Calculated properties

[DFT (PBE)] PtO2, sheet, two layers, parallel, O over O: computed E_gap = 1.52 eV
[DFT (PBE)] cubic Nb₃Hg (Pm3̄n): D(E) averaged from about 0.4 eV below to about 0.4 eV above EF = 1.276 states/eV per atom
[DFT (PBEsol)] tetragonal CoAgCu₂ (I4/mmm) (remark: not the ground state): formation energy from the elements = 0.30 eV atom⁻¹
[r2SCAN meta-GGA] monoclinic TaTiNb₂Re₄ (P2/m), m/n superlattice, m = 1, n = 1: ρ = 15.16 g cm⁻³, nearest-neighbor distance averaged over all atoms = 2.707 Å, unit-cell edge length a = 2.771 Å, cell parameter along the b axis = 8.854 Å, unit-cell edge length c = 5.245 Å, angle between the a and c axes of the conventional cell = 99.27 °